[r2SCAN+U] Fe3Si4O12 (P-1): maximum on-site magnetic moment = 3.91 μ_B, net magnetization = 0.00 T, E(lowest non-FM order) − E(FM) = -41 meV per magnetic atom